Computed values

rhombohedral In3Al (R-3m) was studied in r²SCAN, where its N(EF) equals 0.45 per eV per atom.
Within r²SCAN, tetragonal Cu3Te2 (P-421m) is found to have a reflection dip wavelength λ_dip of 630 nm and a dip reflectivity R_dip of 22 %.
Within r²SCAN, orthorhombic Ti2Rh3Pd3 (Pmmm) is found to have a plasma frequency ωp of 4.50 eV, a Fermi-surface rms average of vF of 3.51 ×10⁵ m/s, a resistivity–mean free path product (ρλ) of 9.33 ×10⁻¹⁶ Ω m², a lowest plasma frequency ωp of 3.85 eV, a maximum plasma energy ħω_p of 4.89 eV and a ρ0λ along the best axis of 7.72 ×10⁻¹⁶ Ω m².
monoclinic C7H7BN2O (P21/c) was studied in r2SCAN+rVV10 shifted to the HSE06 gap, where its threshold energy for direct absorption of 1 per micrometer equals 3.81 eV, its computed excess of the optical onset over the energy gap equals 0.03 eV, its threshold energy for direct absorption of 10 per micrometer equals 3.91 eV, its direct optical absorption coefficient α at λ = 589 nm equals 0.00 per μm and its photovoltaic efficiency limit of a 0.5 μm film from direct optical transitions equals 0.2 %.